First-principles data

With r2SCAN on r2SCAN+rVV10 geometries, we obtain for a Cl atom (in Cl3W; bonded to W; one of 2 alike) of reacted WCl5 (split into Cl3W (on Al and Ru) and 2 × Cl (on Al and Ru)) on bare RuAl(110) (coverage 1.00 per nm²) (remark: other products may be lower) a Bader charge of Cl (ground state) of -0.51 e, a Bader charge of Cl (with the core hole, counting its charge) of 0.03 e, an adsorbate's gain of Bader electrons with the core hole (which overstates the charge transfer) of 0.84 and a range of the initial-state Cl 2p3/2 shifts over the like atoms (highest less lowest) of 0.14 eV.
Calculations on a Cl atom (bonded to Mo; Cl-Mo 2.26 Å) of intact adsorbed MoCl5 on p(2×1)-O/Mo(110) (0.5 ML, threefold hollow) (adsorbed at a surface density of 0.89 × 10¹⁴ per cm²) with r2SCAN on r2SCAN+rVV10 geometries (remark: partly dissociated, with a bond stretched by over 18%; at best metastable, as a reacted form is lower) yield a Bader charge of Cl (ground state) of -0.46 e.
Calculations on a Cl atom (in C2H6ClSi; bonded to Si) of reacted SiMe2Cl2 (split into C2H6ClSi (on O) and Cl (with no bond to the surface)) on amorphous Al2O3 with a surface OH density of 7.2 nm⁻² (adsorbed at a surface density of 0.90 × 10¹⁴ per cm²) with r2SCAN on r2SCAN+rVV10 geometries (remark: one small patch, and a learned potential made the glass; the surface is metastable, as it has a lower form; other products may be lower) yield a Bader charge of Cl (ground state) of -0.77 e, a Bader charge of Cl (with the core hole, counting its charge) of 0.04 e and an adsorbate's gain of Bader electrons with the core hole (which overstates the charge transfer) of 0.09.
Calculations on a Cl atom (in AlCl; bonded to Al) of the adsorbed product of the step O-H* + O-AlCl2* → (O)2AlCl* + HCl (earlier: AlCl3 monomer binds at O-H and loses Cl as HCl) on Si(100)-(2×1), with one OH and one H on each dimer, and every OH on the same side of the row (coverage 0.85 per nm²) with r2SCAN on r2SCAN+rVV10 geometries (remark: the product may have lower forms) yield a Bader charge of Cl (ground state) of -0.79 e, a Bader charge of Cl (with the core hole, counting its charge) of 0.05 e and an adsorbate's gain of Bader electrons with the core hole (which overstates the charge transfer) of 0.16.
Calculations on one additional Cl atom incorporated in an amorphous Ru50Ta50 matrix (in one cell, at the highest saddle of the easiest endless path, with nearby atoms Ru 2.24, Ta 2.32, Ta 2.36, Ta 2.37, Ru 2.68, Ta 2.92 Å away) with r²SCAN (remark: a learned potential made the glass) yield a Bader charge of Cl of -0.89 e, a rough partial volume of Cl of 20.1 Å³ and a largest displacement of a host atom (one of Ta) of 0.63 Å.
Calculations on a Cl atom (bonded to 3 Cu of the surface; one of 3 alike) of reacted SbCl3 (split into Sb (on Cu) and 3 × Cl (on Cu)) on clean Cu(111) surface (adsorbed at a surface density of 1.14 × 10¹⁴ per cm²) with r2SCAN on r2SCAN+rVV10 geometries (remark: other products may be lower) yield a Bader charge of Cl (ground state) of -0.53 e, a Bader charge of Cl (with the core hole, counting its charge) of -0.02 e, an adsorbate's gain of Bader electrons with the core hole (which overstates the charge transfer) of 0.61 and a range of the initial-state Cl 2p3/2 shifts over the like atoms (highest less lowest) of 0.05 eV.
Calculations on a Cl atom (in Cl3Zr; bonded to Zr; one of 3 alike) of reacted ZrCl4 (split into Cl3Zr (on O) and Cl (on Si)) on amorphous SiO2 with 4.1 Si-CH3 per nm² (coverage 0.69 per nm²) with r2SCAN on r2SCAN+rVV10 geometries (remark: one small patch, and a learned potential made the glass; other products may be lower) yield a Bader charge of Cl (ground state) of -0.62 e, a Bader charge of Cl (with the core hole, counting its charge) of 0.09 e and an adsorbate's gain of Bader electrons with the core hole (which overstates the charge transfer) of 0.15.
With r2SCAN on r2SCAN+rVV10 geometries, we obtain for a Cl atom (in ClF, which has no bond to the surface; bonded to F) of reacted ClF3 (split into ClF2 (on Hf) and F (on Hf)) on hydroxylated (-111) surface of monoclinic HfO2 with 2.3 terminal and 2.3 bridging OH groups per nm² (adsorbed at a surface density of 0.76 × 10¹⁴ per cm²) (remark: other products may be lower; less sure, as electrons probably drifted into a level that the hole pulls down) a Bader charge of Cl (with the core hole, counting its charge) of 0.68 e and an adsorbate's gain of Bader electrons with the core hole (which overstates the charge transfer) of 0.39.
With r2SCAN on r2SCAN+rVV10 geometries, we obtain for a Cl atom (in ClMoO2; bonded to Mo) of reacted MoO2Cl2 (split into ClMoO2 (on Ge and Si) and Cl (on Si)) on adsorbate-free (100) surface of Si0.5Ge0.5 with p(2×2)-ordered tilted dimers (adsorbed at a surface density of 0.82 × 10¹⁴ per cm²) (remark: one random arrangement of the alloy; other products may be lower; less sure, as electrons probably drifted into a level that the hole pulls down) a Bader charge of Cl (with the core hole, counting its charge) of 0.10 e and an adsorbate's gain of Bader electrons with the core hole (which overstates the charge transfer) of 0.55.
With r²SCAN, we obtain for one additional Cl atom incorporated in an amorphous MoN matrix (in one cell, at the most stable site, with nearby atoms Mo 2.54, Mo 2.58, Mo 2.58, N 2.91 Å away) (remark: a most stable site has a host atom moved to another place, and a lower one may have been missed; a learned potential made the glass) a Bader charge of Cl of -0.64 e, a rough partial volume of Cl of 5.2 Å³ and a largest displacement of a host atom (one of N) of 3.06 Å.
With r2SCAN on r2SCAN+rVV10 geometries, we obtain for a Cl atom (bonded to Si of the surface; one of 3 alike) of reacted InCl3 (split into In (on Ni) and 3 × Cl (on Si)) on clean (010) face of orthorhombic NiSi (Pnma, shortest axis b) (adsorbed at a surface density of 0.89 × 10¹⁴ per cm²) (remark: the thin slab distorts; the surface is metastable, as it has a lower form; other products may be lower) a Bader charge of Cl (ground state) of -0.75 e, a Bader charge of Cl (with the core hole, counting its charge) of -0.10 e, an adsorbate's gain of Bader electrons with the core hole (which overstates the charge transfer) of 0.48 and a range of the initial-state Cl 2p3/2 shifts over the like atoms (highest less lowest) of 0.37 eV.
With r2SCAN on r2SCAN+rVV10 geometries, we obtain for a Cl atom (bonded to B, and to Al of the surface; one of 2 alike) of intact adsorbed BCl3 on clean (110) surface of NiAl (adsorbed at a surface density of 1.08 × 10¹⁴ per cm²) a Bader charge of Cl (ground state) of -0.75 e, a Bader charge of Cl (with the core hole, counting its charge) of -0.10 e and an adsorbate's gain of Bader electrons with the core hole (which overstates the charge transfer) of 0.51.